DFT results

At the DD-PBE0 level, N occupying the oxygen site in amorphous 1:2:1 In-Ga-Zn oxide (O site with nearest neighbors before doping at 1.93, 1.94, 2.01 Å (Zn) and 2.02 Å (Ga), EC − EF = 0, energies referred to ½N2 and ½O2) (remark: a learned potential made the glass; not checked against measurements, and a related check on crystals missed; a single hole may be bound too weakly; one site in one model) shows an E^f (q = 0) of 5.01 eV.
According to HSE06, substitutional N on the O site in amorphous In-Ga-O (In:Ga = 1:1) (O site originally coordinated by three Ga (1.89, 1.92, 2.20 Å) and one In (2.16 Å), EF at the CBM, relative to ½N2 and ½O2) (remark: a learned potential made the glass; not checked against measurements, and a related check on crystals missed; a single hole may be bound too weakly; one site in one model) has an E^f (q = 0) of 4.97 eV.
At the r2SCAN+rVV10//rev-vdW-DF2 level, Rh(acac)(CO) adsorbed on Si-terminated MnP-type RhSi(011) (axes b < a < c) (acac: acetylacetonate) (remark: the same calculation in rev-vdW-DF2 missed its lab check) shows a ΔE_form (ref. Rh(s), CH4(g), H2O(g), H2(g)) of 5.71 eV.
At the r2SCAN+rVV10//rev-vdW-DF2 level, CH3N(CH2)CH2CHN(CH2)CH3 on the mixed cobalt/silicon-terminated CoSi (100) surface (remark: the same calculation in rev-vdW-DF2 missed its lab check; the slab's lower magnetic state isn't used) shows a ΔE_form with CH4, NH3 and H2 gases as the energy reference of 5.82 eV.
According to RPBE//rev-vdW-DF2, the Ru(CO)/Ru(10-11) adsorption system (remark: the same calculation in rev-vdW-DF2 missed its lab check) has a ΔE_form (ref. Ru(s), CH4(g), H2O(g), H2(g)) of 1.87 eV.
According to HISS, F occupying the oxygen site in amorphous 2:2:1 In-Ga-Zn oxide (at an O site with original In–O bond lengths of 2.04, 2.06 and 2.07 Å, EF at the CBM, referenced to ½F2 and ½O2) (remark: a learned potential made the glass; not checked against measurements; one site in one model) has an E^f (q = +1) of -0.40 eV and an E^f (q = -1) of 0.28 eV.
At the RPBE//rev-vdW-DF2 level, CCOH adsorbed on Cu(111) (remark: the same calculation in rev-vdW-DF2 missed its lab check) shows a ΔE_form with CH4, H2O and H2 gases as the energy reference of 5.40 eV.
According to r2SCAN+rVV10//rev-vdW-DF2, Mo(cyclo[CCHCHCHCH]) adsorbed on Si-terminated tetragonal MoSi2(112) (remark: the same calculation in rev-vdW-DF2 missed its lab check) has a reaction energy of formation from solid molybdenum, gaseous CH4 and gaseous H2 of 4.54 eV.